amorphous phase of Na2Si2O5, reaction Na-O + NH3 → Na-NH2 + H-O of one molecule with one Na-O bond, at one 2.27 Å bond picked for a low transition state, with the attacked Na bonded to 4 O, and the leaving O to 1 Si and 3 Na at angles of 88°, 120° and 139° to the bond, at the transition state; r2SCAN+rVV10 (remark: a learned potential made the glass; other bonds change too; a higher saddle may lie on the way); r(Na_attacked–O_leaving) 3.78 Å; distance of the molecule's nitrogen atom from the attacked sodium atom 2.38 Å; distance between the N of the molecule and the transferred H 2.80 Å; O(leaving)–H(transferred) distance 0.97 Å